amorphous InGaZnO4 generated with a cooling rate of 270 K/ps, O atom (neighbours Ga at 1.96 Å (which has 4 O), Zn at 2.04 Å (4 O), Zn at 2.05 Å (4 O), In at 2.12 Å (5 O); 2.32 Å from the defect) at an O vacancy (charge +2; the missing O was bonded to 2 In and 1 Zn; nearest metals Zn at 2.0 Å, In at 2.5 Å, In at 2.6 Å, Zn at 2.8 Å and Zn at 3.0 Å), broadened by 1 eV, energy scale aligned to the experimental peak of ZnO / r2SCAN with a full core hole (remark: not checked against measurements; a learned potential made the glass; includes a lasting rearrangement of the glass) / peak cross-section of the O K-edge absorption (the only peak): 1.17 Mb
amorphous In-Ga-Zn-O (In:Ga:Zn = 1:1:4), O atom (neighbours Zn at 1.90 Å (which has 4 O), Zn at 1.95 Å (4 O), Zn at 2.03 Å (4 O), Zn at 2.07 Å (4 O)), undefected host, quenched structure no. 2, broadening width 1 eV, energies corrected to reproduce the experimental peak in ZnO / LAK with a full core hole on r2SCAN geometries (remark: not checked against measurements; a learned potential made the glass) / peak cross-section of the O K-edge absorption (1st of 4 peaks): 1.00 Mb / peak cross-section of the O K-edge absorption (2nd of 4 peaks): 0.81 Mb / peak cross-section of the O K-edge absorption (3rd of 4 peaks): 0.49 Mb / peak cross-section of the O K-edge absorption (4th of 4 peaks): 0.58 Mb
amorphous In2O3, O atom (neighbours In at 2.08 Å (which has 4 O), In at 2.19 Å (4 O), In at 2.24 Å (5 O), In at 2.29 Å (7 O); 2.55 Å from the defect) at an O vacancy (charge 0; the missing O was bonded to 3 In; nearest metals In at 1.8 Å, In at 1.8 Å, In at 2.5 Å, In at 3.4 Å and In at 3.7 Å), 1 eV broadening, energy scale calibrated to ZnO's measured peak / LAK with a full core hole on r2SCAN geometries (remark: not checked against measurements; a learned potential made the glass) / peak cross-section of the O K-edge absorption (1st of 3 peaks): 1.08 Mb / peak cross-section of the O K-edge absorption (2nd of 3 peaks): 0.58 Mb / peak cross-section of the O K-edge absorption (3rd of 3 peaks): 0.47 Mb
amorphous In-Ga-Zn-O (In:Ga:Zn = 1:1:2), O atom (neighbours Zn at 1.95 Å (which has 5 O), Zn at 1.99 Å (4 O), In at 2.10 Å (5 O), Zn at 2.12 Å (4 O)), undefected host, quenched structure no. 3, broadening width 1 eV, energies corrected to reproduce the experimental peak in ZnO / r2SCAN with a full core hole (remark: not checked against measurements; a learned potential made the glass) / peak cross-section of the O K-edge absorption (1st of 3 peaks): 1.20 Mb / peak cross-section of the O K-edge absorption (2nd of 3 peaks): 0.52 Mb / peak cross-section of the O K-edge absorption (3rd of 3 peaks): 0.44 Mb
amorphous In-Ga-Zn oxide (In:Ga:Zn = 1:2:1), O atom (neighbours Ga at 1.85 Å (which has 4 O), Ga at 1.86 Å (5 O), In at 2.23 Å (6 O)), defect-free, quenched sample 1, 1 eV broadening, energy scale calibrated to ZnO's measured peak / r2SCAN with half a core hole (remark: not checked against measurements; a learned potential made the glass) / peak cross-section of the O K-edge absorption (1st of 2 peaks): 0.94 Mb / peak cross-section of the O K-edge absorption (2nd of 2 peaks): 1.13 Mb
amorphous In-Ga-Zn-O (In:Ga:Zn = 3:1:1), O atom (neighbours In at 2.10 Å (which has 6 O), In at 2.12 Å (5 O), In at 2.14 Å (6 O)), undefected host, quenched structure no. 3, broadening width 1 eV, energies corrected to reproduce the experimental peak in ZnO / LAK with a full core hole on r2SCAN geometries (remark: not checked against measurements; a learned potential made the glass) / peak cross-section of the O K-edge absorption (1st of 2 peaks): 1.13 Mb / peak cross-section of the O K-edge absorption (2nd of 2 peaks): 0.70 Mb
amorphous form of Ga2O3, O atom (neighbours Ga at 1.95 Å (which has 3 O), Ga at 1.97 Å (5 O), Ga at 2.00 Å (4 O), Ga at 2.10 Å (5 O); 2.22 Å from the defect) at an O vacancy (charge 0; the missing O was bonded to 3 Ga; nearest metals Ga at 1.6 Å, Ga at 1.6 Å, Ga at 1.9 Å, Ga at 3.4 Å and Ga at 3.5 Å), broadened by 1 eV, energy scale aligned to the experimental peak of ZnO / LAK with a full core hole on r2SCAN geometries (remark: not checked against measurements; a learned potential made the glass) / peak cross-section of the O K-edge absorption (1st of 4 peaks): 1.01 Mb / peak cross-section of the O K-edge absorption (2nd of 4 peaks): 1.05 Mb / peak cross-section of the O K-edge absorption (3rd of 4 peaks): 0.70 Mb / peak cross-section of the O K-edge absorption (4th of 4 peaks): 0.64 Mb
amorphous In-Ga-Zn-O (In:Ga:Zn = 3:1:2), O atom (neighbours Ga at 1.81 Å (which has 4 O), Zn at 1.87 Å (4 O), In at 2.27 Å (6 O)), no defects, quench no. 3, restructured to lower energy, spectral broadening 1 eV, energy calibration based on the experimental peak position of ZnO / r2SCAN with a full core hole (remark: not checked against measurements; a learned potential made the glass) / peak cross-section of the O K-edge absorption (1st of 2 peaks): 0.92 Mb / peak cross-section of the O K-edge absorption (2nd of 2 peaks): 0.54 Mb
amorphous In-Ga-Zn oxide (In:Ga:Zn = 4:2:3), O atom (neighbours Zn at 1.99 Å (which has 4 O), In at 2.20 Å (5 O), In at 2.21 Å (6 O), In at 2.28 Å (6 O)), defect-free, quenched sample 4, 1 eV broadening, energy scale calibrated to ZnO's measured peak / r2SCAN with half a core hole (remark: not checked against measurements; a learned potential made the glass) / peak cross-section of the O K-edge absorption (1st of 3 peaks): 0.92 Mb / peak cross-section of the O K-edge absorption (2nd of 3 peaks): 0.78 Mb / peak cross-section of the O K-edge absorption (3rd of 3 peaks): 1.25 Mb
amorphous In-Ga oxide (In:Ga = 3:1), O atom (neighbours Ga at 1.91 Å (which has 4 O), Ga at 1.98 Å (4 O), In at 2.23 Å (5 O), In at 2.27 Å (5 O)), defect-free, quenched sample 1, 1 eV broadening, energy scale calibrated to ZnO's measured peak / r2SCAN with half a core hole (remark: not checked against measurements; a learned potential made the glass) / peak cross-section of the O K-edge absorption (1st of 2 peaks): 1.20 Mb / peak cross-section of the O K-edge absorption (2nd of 2 peaks): 1.21 Mb
amorphous In-Ga-Zn-O (In:Ga:Zn = 5:1:3), O atom (neighbours Zn at 1.98 Å (which has 4 O), Zn at 1.99 Å (4 O), In at 2.24 Å (6 O), In at 2.38 Å (6 O)), undefected host, quenched structure no. 1, broadening width 1 eV, energies corrected to reproduce the experimental peak in ZnO / r2SCAN with half a core hole (remark: not checked against measurements; a learned potential made the glass) / peak cross-section of the O K-edge absorption (1st of 3 peaks): 0.89 Mb / peak cross-section of the O K-edge absorption (2nd of 3 peaks): 1.18 Mb / peak cross-section of the O K-edge absorption (3rd of 3 peaks): 0.48 Mb
amorphous In-Ga-Zn-O (In:Ga:Zn = 2:1:1), O atom (neighbours In at 2.02 Å (which has 5 O), In at 2.14 Å (6 O), In at 2.14 Å (6 O)), undefected host, quenched structure no. 2, broadening width 1 eV, energies corrected to reproduce the experimental peak in ZnO / r2SCAN with half a core hole (remark: not checked against measurements; a learned potential made the glass) / peak cross-section of the O K-edge absorption (1st of 5 peaks): 0.87 Mb / peak cross-section of the O K-edge absorption (2nd of 5 peaks): 0.80 Mb / peak cross-section of the O K-edge absorption (3rd of 5 peaks): 0.92 Mb / peak cross-section of the O K-edge absorption (4th of 5 peaks): 0.47 Mb / peak cross-section of the O K-edge absorption (5th of 5 peaks): 0.42 Mb